Simulation summary

hydroxylated (-111) surface of monoclinic HfO2 with 2.3 terminal and 2.3 bridging OH groups per nm², Ru atom (bonded to 10 C) of intact adsorbed (2,4-dimethylpentadienyl)(ethylcyclopentadienyl)ruthenium, θ = 0.76 nm⁻² by r2SCAN on r2SCAN+rVV10 geometries -> ground-state Bader charge of Ru 0.64 e, QTAIM charge of Ru in the presence of the core hole, including the hole's charge 0.37 e, core-hole-induced increase in the adsorbate's Bader electron count (overestimates CT) 0.11
amorphous SiO2 surface with an OH density of 4.1 nm⁻², reaction [C5H9O2]* + HfCl4 → Cl* + [C5H9O2]HfCl3 at a full inhibitor layer of pivalic acid (bound by tBuCOOH + OH* → C5H9O2* + H2O; 2.8 per nm²), 1.45 nm² surface unit cell by r2SCAN+rVV10 (remark: not checked against measurements; a higher saddle may lie on the way; one patch of a glass that a learned potential made; the slab has a lower form) -> ΔE‡ relative to the separated reactants 0.12 eV, barrier height measured from the adsorbed state 1.23 eV
B3 AlAs, P substituting for As, 1 × 10²⁰ neutral defects per cubic centimeter by HSE06 (partly with r2SCAN force constants) + T-matrix and Boltzmann transport (remark: the same calculation in r2SCAN missed its lab check) -> κ_L (300 K, defect mass perturbation only) 66.3 W m⁻¹ K⁻¹, lattice thermal conductivity κ_L at 300 K including only the force-constant perturbation of the defect 94.6 W m⁻¹ K⁻¹
isolated system of one neutral boron atom and one neutral tin atom, lowest-lying state found, classical elastic scattering, repulsive part of the interaction, vs. relative kinetic energy by scalar-relativistic ωB97M-V (remark: not checked against measurements) -> transport cross section at 100 eV 2.63 Å², transport cross section at 300 eV 1.47 Å², transport cross section at 1000 eV 0.684 Å², transport cross section at 3000 eV 0.289 Å²